Computed values

| formula | symmetry | case | method | remark | result |
|---|---|---|---|---|---|
| TaN | #187 | WC prototype, [0001] tensile loading, all other stresses zero | r²SCAN | - | true stress at 1% elongation 7.91 GPa; true stress at 2.5% elongation 19.1 GPa; true stress at 5% elongation 36.2 GPa; true stress at 7.5% elongation 51.5 GPa; true stress at 10% elongation 65.1 GPa; true stress at 12.5% elongation 77.1 GPa |
| Ru | #225 | [100] tensile deformation with full transverse and shear relaxation | r²SCAN | - | true stress at 1% elongation 3.34 GPa; true stress at 2.5% elongation 8.14 GPa; true stress at 5% elongation 16.5 GPa |
| C | #227 | ordered alloy with tin at a site fraction x = 1/16 on the carbon sublattice, charge-neutral C<sub>15</sub>Sn cell with F-43m symmetry, under [111] uniaxial tensile stress, remaining stresses zero | GGA-PBEsol | - | true stress at 6.2% elongation 18.0 GPa; true stress at 7.5% elongation 15.5 GPa |
| TiN | Fm-3m | under a constant hydrostatic pressure of 4 GPa, in tension along [100], other stresses relaxed, stress and strain counted from the hydrostatic state | r²SCAN | past the first instability in r2SCAN | true stress at 10% elongation 34.6 GPa; true stress at 12.5% elongation 36.8 GPa; true stress at 15% elongation 37.3 GPa; true stress at 17.5% elongation 36.7 GPa; true stress at 20% elongation 35.4 GPa |
| TaAl3 | I4/mmm | D022 structure, in tension along [001], other stresses relaxed | RPBE | past the first instability in r2SCAN | true stress at 17.5% elongation 26.6 GPa; true stress at 20% elongation 27.6 GPa; true stress at 22.5% elongation 28.1 GPa; true stress at 25% elongation 28.2 GPa; true stress at 27.5% elongation 27.9 GPa; true stress at 30% elongation 27.3 GPa |
| GaAs | #216 | ordered alloy with germanium at a site fraction x = 1/8 on the gallium sublattice, charge-neutral Ga<sub>7</sub>GeAs<sub>8</sub> cell with F-43m symmetry, under [111] uniaxial tensile stress, remaining stresses zero | RPBE | - | true stress at 15% elongation 8.63 GPa; true stress at 17.5% elongation 8.41 GPa |
| NiAl | #221 | [111] tensile deformation with full transverse and shear relaxation | GGA-PBEsol | past the first instability in r2SCAN | true stress at 15% elongation 22.0 GPa; true stress at 17.5% elongation 22.7 GPa; true stress at 20% elongation 23.2 GPa; true stress at 22.5% elongation 23.4 GPa; true stress at 25% elongation 23.4 GPa; true stress at 27.5% elongation 23.3 GPa |
| Si | Fd-3m | ordered alloy with Sn on 1 of 32 Si sites, neutral Si31Sn cell of symmetry I-43m, in tension along [111], other stresses relaxed | RPBE | - | true stress at 1% elongation 1.65 GPa; true stress at 2.5% elongation 4.04 GPa; true stress at 5% elongation 7.76 GPa; true stress at 7.5% elongation 11.0 GPa; true stress at 10% elongation 13.8 GPa; true stress at 12.5% elongation 15.8 GPa |
| GaN | P63mc | ordered alloy with Al on 1 of 2 Ga sites, wurtzite structure, neutral GaAlN2 cell of symmetry P3m1, Al fills whole (0001) planes, in tension along [0001], other stresses relaxed | r²SCAN | - | true stress at 1% elongation 3.65 GPa; true stress at 2.5% elongation 9.24 GPa; true stress at 5% elongation 18.2 GPa; true stress at 7.5% elongation 26.3 GPa; true stress at 10% elongation 32.9 GPa; true stress at 12.5% elongation 37.2 GPa |
| LiTaO<sub>3</sub> | #161 | LiNbO<sub>3</sub>-type crystal, 1D strain normal to (10-10), transverse cell dimensions held constant | r²SCAN | - | true stress at 1.2% elongation 2.80 GPa; true stress at 3% elongation 6.45 GPa; true stress at 6% elongation 11.1 GPa; true stress at 7.5% elongation 12.7 GPa; true stress at 8.1% elongation 13.0 GPa; true stress at 8.6% elongation 13.1 GPa |
| CdTe | F-43m | in tension along [100], other stresses relaxed | RPBE | - | true stress at 15% elongation 4.16 GPa; true stress at 17.5% elongation 4.93 GPa; true stress at 20% elongation 5.70 GPa; true stress at 22.5% elongation 6.46 GPa; true stress at 25% elongation 7.17 GPa; true stress at 27.5% elongation 7.83 GPa |
| WC | #187 | WC prototype, [2-1-10] tensile loading, all other stresses zero | GGA-PBEsol | - | true stress at 1% elongation 6.10 GPa; true stress at 2.5% elongation 14.6 GPa; true stress at 5% elongation 26.8 GPa; true stress at 7.5% elongation 37.2 GPa; true stress at 10% elongation 46.0 GPa; true stress at 12.5% elongation 52.9 GPa |
| Mo | #229 | [211] tensile deformation with full transverse and shear relaxation | GGA-PBEsol | - | true stress at 15% elongation 26.4 GPa; true stress at 17.5% elongation 28.1 GPa; true stress at 19.1% elongation 28.5 GPa; true stress at 20% elongation 28.3 GPa; true stress at 21.2% elongation 27.5 GPa; true stress at 22.5% elongation 24.8 GPa |
| InP | #216 | ordered alloy with carbon at a site fraction x = 1/8 on the phosphorus sublattice, charge-neutral In<sub>8</sub>P<sub>7</sub>C cell with F-43m symmetry, under [111] uniaxial tensile stress, remaining stresses zero | RPBE | - | true stress at 13.4% elongation 8.97 GPa; true stress at 15% elongation 8.77 GPa; true stress at 17.5% elongation 6.76 GPa |
| MgO | #225 | [111] tensile deformation with full transverse and shear relaxation | r²SCAN | past the first instability in r2SCAN | true stress at 32.5% elongation 76.1 GPa; true stress at 35% elongation 77.7 GPa; true stress at 37.5% elongation 78.7 GPa; true stress at 40% elongation 79.1 GPa; true stress at 42.5% elongation 79.3 GPa; true stress at 45% elongation 79.1 GPa |
| Rh | Fm-3m | in tension along [210], other stresses relaxed | GGA-PBEsol | - | true stress at 12.5% elongation 23.4 GPa |